Computed values

ωB97M-V//r2SCAN+rVV10 predicts that the reaction Ti(NMe2)4 → Ti(NMe2)3* + NMe2* (Ti(NMe2)4 = tetrakis(dimethylamido)titanium) on amorphous HfO₂ with 6.7 OH per 100 Å² of surface (in-plane cell area 1.19 nm²) (remark: r2SCAN+rVV10 missed its lab check on barriers; a lower path may exist; includes a rearrangement of the surface; one patch of a glass that a learned potential made) has an activation barrier (from the adsorbed state) of 1.00 eV.

DFT (r2SCAN) predicts that a Si dangling bond back-bonded to three O atoms near the interface of SiO₂ on Si₀.₇₅Ge₀.₂₅(001) strained to Si (3.6 Å into the amorphous SiO2 from interface 2, total charge 0, reaction: Si• + HCl → Si-Cl + H) (remark: one path at one site in one model; the released atom ends up bonded, not free; an end point may not be fully relaxed; more than one step, with one saddle converged; not checked against measurements) has a reverse barrier of 1.75 eV.

HSE06 on r2SCAN geometries predicts that an In atom (neighbours O at 2.12, 2.12, 2.13, 2.19, 2.49 and 2.52 Å; nearest metal Zn at 3.00 Å; 4.62 Å from the defect) at an O vacancy (charge +1; the missing O was bonded to 2 In and 1 Ga; nearest metals In at 2.0 Å, Ga at 2.0 Å, In at 2.1 Å, Ga at 3.3 Å and Zn at 3.5 Å) in InGaZnO₄ quenched into the amorphous state at 3 K ps⁻¹ (remark: a learned potential made the glass; it may ionize in a larger cell; this form is never the stable one in HSE06) has a net s spin on the atom (in its PAW sphere) of 0.003 electrons, a net p spin on the atom (in its PAW sphere) of 0.001 electrons and a net d spin on the atom (in its PAW sphere) of 0.001 electrons.

optB88-vdW predicts that C (P63/mmc) (graphitic structure) has a lattice constant a of 2.466 Å and a lattice constant c of 6.709 Å.

transition-state theory on HSE06-D3(BJ)//r2SCAN+rVV10 gives the reaction MoOF4 → MoOF3* + F* at a full inhibitor layer of bis(dimethylamino)dimethylsilane (bound by SiMe2(NMe2)2 + H* → SiC4H12N* + C2H7N; 2.1 per nm²) on amorphous SiO2 with 4.1 OH per nm² (1.45 nm² cell, gas at 10 Pa) (remark: not checked against measurements; from a constrained structure, not a true saddle; one patch of a glass that a learned potential made; the slab has a lower form; with estimated vibrations) a log10 of the rate constant of the reaction from the adsorbed state in s⁻¹ (400 °C) of -0.1.

rev-vdW-DF2 gives the reaction Hacac* → acac* + H* on Al/Rh-terminated RhAl(110) (Hacac: acetylacetone (enol), acac: acetylacetonate) (remark: not checked against measurements) a reaction energy (each species adsorbed separately) of -0.60 eV.

rev-vdW-DF2 predicts that HF adsorbed on the Mo/N-terminated (001) surface of β-Mo₂N has a zero-point energy change on adsorption of 0.01 eV, a net Bader charge on the adsorbate of -0.18 e, a work function change on adsorption (one adsorbate per 1.08 nm²) of 0.14 eV and a highest harmonic wavenumber of the adsorbate of 2769 cm-1.

CCSD(T)//ωB97X-D3(BJ) predicts that the gas-phase ion-pair formation e⁻ + VOF → VO⁺ + F⁻ + e⁻ (remark: not checked against measurements; some of this molecule's thresholds have a large triples correction) has a thermochemical threshold energy at 0 K of 9.68 eV.

DFT (r2SCAN) gives a free-standing [100] nanowire (d = 0.46 nm) of cubic rhodium monosilicide (P2₁3) (6 atoms per unit cell, composition Rh₃Si₃) a share of the bulk's bonds lost in the ideal cut (bonds of up to 2.98 Å) of 56 % and a share of undercoordinated atoms in the ideal cut of 100 %.

ωB97M-V//ωB97X-D3(BJ) gives the gas-phase dissociative ionization e⁻ + LaBr → La⁺ + Br + 2 e⁻ (remark: not checked against measurements; includes a large, rough spin-orbit shift; a ground state's spin is unsure; spin-contaminated; an atom's spin-orbit lowering may be too small) a thermochemical threshold energy at 0 K of 9.87 eV.

hybrid DFT (HSE06) predicts that a ruthenium interstitial in B-ditantalum pentoxide has a distance from the Ru atom to its nearest neighbour, O (charge +6) of 1.78 Å, a distance from the Ru atom to its nearest neighbour, O (charge +5) of 1.89 Å, a distance from the Ru atom to its nearest neighbour, O (charge +4) of 1.90 Å, a distance from the Ru atom to its nearest neighbour, O (charge +3) of 1.97 Å, a distance from the Ru atom to its nearest neighbour, O (charge +2) of 2.04 Å and a distance from the Ru atom to its nearest neighbour, O (charge 0) of 2.00 Å.

DFT (r2SCAN) gives an In atom (bonded to 5 O; 3.82 Å from the defect) at an O vacancy (charge +2; the missing O was bonded to 2 In and 2 Zn; nearest metals In at 2.1 Å, Zn at 2.6 Å, Zn at 2.6 Å, In at 2.7 Å and Zn at 3.2 Å) in amorphous ternary oxide containing indium and zinc in a mole ratio of 1 to 3 (remark: not checked against measurements; a learned potential made the glass; includes a lasting rearrangement of the glass; without the cell's charged background, about 0.2 eV higher per unit of positive charge; with the core hole its sign may differ) an initial-state In 1s binding-energy shift (relative to its element's mean in the defect-free film) of 0.07 eV and an initial-state In 1s binding-energy shift (relative to the same atom without the defect) of -0.03 eV.

ωB97M-V//ωB97X-D3(BJ) gives cleavage of the AsH₂–SiH₃ bond in gas-phase AsH₂(SiH₃) (remark: not checked against measurements) a bond dissociation energy at 0 K of 2.76 eV.

r2SCAN+rVV10 predicts that a free-standing (001) slab of polar orthorhombic (Pca21) ZrO₂ with 6 cation layers (polar axis c, with 2 × (OH⁻ added on the positive face and H⁺ added on the negative face) per 27 Å² cell, faces named by its polarization as cut) (remark: not checked against measurements; the film left that phase as it relaxed, and what it became depends on the search) has a mean bond length in cation layer 1 (counted from the polarization's positive face) of 2.124 Å, a mean bond length in cation layer 2 (counted from the polarization's positive face) of 2.139 Å, a mean bond length in cation layer 3 (counted from the polarization's positive face) of 2.142 Å, a mean bond length in cation layer 4 (counted from the polarization's positive face) of 2.142 Å, a mean bond length in cation layer 5 (counted from the polarization's positive face) of 2.139 Å and a mean bond length in cation layer 6 (counted from the polarization's positive face) of 2.124 Å.

r2SCAN on r2SCAN+rVV10 geometries gives a surface O atom (bonded to 3 Ti; accepting an H bond from F; 0.1 Å below the adsorbate-free surface's top heavy atom; one of 2 alike) beside reacted hexafluorobutadiene (split into C4HF5 (with H from the slab, with no bond to the surface) and HF (with H from the slab, with no bond to the surface)) on TiN(111), with a full layer of O in the places of the next N, and H on one O in three (coverage 1.08 per nm²) (remark: an idealized termination; other products may be lower) a Bader charge of O (ground state) of -1.23 e and a Bader charge of O (with the core hole, counting its charge) of -0.81 e.

HSE06 + Boltzmann transport with a constant mean free path gives hexagonal SnIrZr (P6̄2m) (after r2SCAN structural relaxation) (remark: not checked against measurements) a transverse orbital magnetoresistance Δρ/ρ (averaged over three axes, with field times mean free path at 100 T nm) of 0.60 %, a transverse orbital magnetoresistance Δρ/ρ (averaged over three axes, with field times mean free path at 1000 T nm) of 42 %, a longitudinal orbital magnetoresistance Δρ/ρ (averaged over three axes, with field times mean free path at 100 T nm) of 0.19 % and a longitudinal orbital magnetoresistance Δρ/ρ (averaged over three axes, with field times mean free path at 1000 T nm) of 6.7 %.

harmonic transition-state theory on RPBE//rev-vdW-DF2 predicts that CH₃NCH₂* dissociation to CH₃NCH* + H* on the NiAl(110) surface exposing both Al and Ni has a log10 of the forward rate constant in s⁻¹ (200 °C) of 8.8, a log10 of the forward rate constant in s⁻¹ (300 °C) of 9.5, a log10 of the forward rate constant in s⁻¹ (400 °C) of 10.1, a log10 of the backward rate constant in s⁻¹ (300 °C, per site at unit coverages) of 7.8 and a log10 of the reaction probability per collision from the gas (300 °C) of -7.5.

DD-PBE0 + transition-state theory with r2SCAN prefactors predicts that interstitial H in amorphous In-Ga-Zn oxide (In:Ga:Zn = 2:1:3) (162-atom sample no. 4) (remark: a learned potential made the glass; the activation energy is too high, to judge by measurements; the highest saddle's energy is only estimated) has an activation energy of the defect's diffusivity (charge +1, 100 to 400 °C) of 1.23 eV and a log10 of the diffusivity's Arrhenius prefactor in cm²/s (charge +1, 100 to 400 °C) of -1.3.

DD-RSH-CAM predicts that molybdenum-site rhenium in 2H-moly disulfide (P6₃/mmc) has a highest stable charge of 1 e and a lowest stable charge of 0.00 e.

scalar-relativistic CCSD(T) predicts that the manganese–antimony neutral-atom pair in isolation (energy: CM frame, scattering: classical, potential: repulsive part, state: lowest found) (remark: not checked against measurements) has a momentum-transfer cross section (at 100 eV) of 4.59 Å² and a momentum-transfer cross section (at 300 eV) of 2.83 Å².

r2SCAN+rVV10 predicts that the reaction MoCl5 → MoCl4* + Cl* at a full inhibitor layer of butanal (bound by butanal → C4H7O* + H*; 3.8 per nm²), less one molecule per cell, on clean C54-TiSi₂(001) surface (in-plane cell area 1.57 nm²) (remark: an unconfirmed saddle; other bonds change too; the inhibitors move aside, over an unknown barrier; the slab has a lower form) has a reacting Mo-Cl distance at the transition state of 3.05 Å, a reacting Mo-Si distance at the transition state of 2.61 Å and a reacting Cl-Ti distance at the transition state of 2.42 Å.

ωB97M-V/SMD//B3LYP-D4 predicts that the solution reaction HBr + Ti(OH)₃(OTi(OH)₃) → TiBr(OH)₃ + Ti(OH)₄ (solvent: water) (in pure water, 1 M undissociated molecules, continuum solvation only) (remark: checked against only a few measurements) has a Gibbs energy of reaction at 25 °C of -25.1 kJ/mol and an electronic energy of reaction of -16.0 kJ/mol.

DFT (PBEsol) predicts that the band of the Ge-Cl stretch of Cl bonded to Ge (one mode per cell) at the reacting site before the step Cl* + H* → HCl(g) (at neighbouring atoms of two dimers in one row (Ge-Cl and Ge-H)) on (001)-oriented silicon (2×1 surface, bare apart from the active site) (2.4 nm² per periodic cell) has a harmonic wavenumber of 364 cm-1.

PBEsol (partly with r2SCAN force constants) + T-matrix and Boltzmann transport gives oxygen-site nitrogen in wurtzite beryllium monoxide (neutral charge state, 1 unpaired electron, defect concentration 1 × 10²⁰ cm⁻³) (remark: the same calculation in r2SCAN missed its lab check; leaves out scattering by the defect's spin or reorientation) a lattice thermal conductivity at 300 K (perpendicular to c) of 193 W/(m K) and a lattice thermal conductivity at 300 K (along c) of 185 W/(m K).

rev-vdW-DF2 predicts that SO2 adsorbed on bare CoSi2(111), ending in a Si-Co-Si trilayer (coverage 0.91 per nm², intact) has a shortest bond from adsorbate S to surface Co of 2.18 Å.

DFT (PBEsol) predicts that a 3-atom Co cluster on the bare (001) surface of tetragonal, β-Mo₂N-type W₂N (minimum-energy geometry found, adsorbate–surface reaction allowed) (remark: it reacts with the surface, and a lower structure may well be missing; its magnetic state differs between methods; the surface is metastable, as it has a lower form) has a shortest Co-Co distance within the cluster of 2.58 Å, a shortest distance to a surface N atom of 1.81 Å, a net Bader charge on the cluster of -0.78 e, a net Hirshfeld spin moment on the cluster of 0.8 μB and an adhesion energy against the free cluster frozen in this shape (positive if bound) of 14.04 eV.

r2SCAN-D4//ωB97X-D3(BJ) predicts that the gas-phase ion-pair formation e⁻ + BH2(SiMe3) → BH2⁻ + SiMe3⁺ + e⁻ (remark: not checked against measurements; a ground state's spin is unsure) has a thermochemical threshold energy at 0 K of 9.24 eV.

DFT (r2SCAN) predicts that an O atom (bonded to 1 Ga and 3 Zn; 3.28 Å from the defect) at an O vacancy (charge 0; the missing O was bonded to 1 Ga and 2 Zn; nearest metals Ga at 1.4 Å, Zn at 1.6 Å, Zn at 2.2 Å, Ga at 3.1 Å and Ga at 3.5 Å) in amorphous Ga-Zn oxide (Ga:Zn = 1:1) (remark: not checked against measurements; a learned potential made the glass; with the core hole its sign may differ) has an initial-state O 1s binding-energy shift (relative to its element's mean in the defect-free film) of -0.04 eV and an initial-state O 1s binding-energy shift (relative to the same atom without the defect) of -0.06 eV.

CCSD(T)//ωB97X-D3(BJ) gives the gas-phase dissociative electron attachment e⁻ + SiMeBr3 → SiBr3⁻ + CH3 (remark: not checked against measurements) a thermochemical threshold energy at 0 K of 0.73 eV.

transition-state theory on optB88-vdW//r2SCAN+rVV10 predicts that the reaction Mo(CO)6 → Mo(CO)5* + CO at a full inhibitor layer of butylphosphonic acid (bound by BuPO3H2 + OH* → PC4H10O3* + H2O; 5.4 per nm²), less one molecule per cell, on amorphous Al₂O₃ with 7.2 OH per 100 Å² of surface (1.11 nm² slab cell, gas phase at 10 Pa) (remark: not checked against measurements; from a constrained structure, not a true saddle; one patch of a glass that a learned potential made; the final products' energy is unknown; the reference layer relaxed to a lower form; the slab has a lower form; with estimated vibrations) has a log10 of the net rate per site in s⁻¹, ignoring competing reactions (150 °C) of -53.1, a log10 of the net rate per site in s⁻¹, ignoring competing reactions (250 °C) of -43.0 and a log10 of the net rate per site in s⁻¹, ignoring competing reactions (350 °C) of -36.1.

RPBE on rescaled r2SCAN geometries gives a free-standing [111] nanowire (d = 0.81 nm) of cubic iridium (Fm3̄m) (24-atom repeat unit) (remark: functionals differ widely on its moments) a largest atomic magnetic moment of 0.21 μB, a lowest atomic magnetic moment (negative if opposed to the largest) of -0.20 μB and a net sum of the atomic magnetic moments (per 24-atom cell) of 0.03 μB.

RPBE ΔSCF on r2SCAN+rVV10 geometries predicts that an N atom (bonded to H, 2 C and Hf) of intact adsorbed Hf(NMe2)4 on (0001) surface of ruthenium with every fcc hollow occupied by one hydrogen atom (coverage 0.99 × 10¹⁴ cm⁻²) (remark: not checked against measurements; partly dissociated, with a bond stretched by over 18%; a bond of the surface opens) has a core-level N 1s binding-energy shift (relative to N bonded to 2 C and Hf in gaseous Hf(NMe2)4, after adding the adsorbate-free surface's work function) of 1.22 eV.